Computed values

With GGA-PBEsol, we obtain for the band of the bend of OH bonded to Si (the higher in wavenumber of 2 such; one mode per cell) at the reacting site after the step O-Ru(C5H5)* + H2O + H2O → O-Ru(OH)* + CpH + H2O (earlier: RuCp2 binds at O-H and loses Cp as CpH) on α-cristobalite SiO2(101) with 4.9 single silanols per nm² (1.6 nm² cell) (remark: not checked against measurements; the product may have lower forms) an integrated IR absorption intensity per cell, polarised along the surface normal of 13 km/mol.
With GGA-PBEsol, we obtain for the band of the bend of GeH bonded to three Si (2 modes per cell) at the reacting site after the step H2O(g) → OH* + H* (at neighbouring atoms of two dimers in one row (bare Ge and bare Ge)) on clean, 2×1-reconstructed (001) face of silicon (cell area 2.4 nm²) (remark: not checked against measurements; the product may have lower forms; rough, from few k-points) an IR intensity per cell summed over both in-plane directions of 790 km/mol.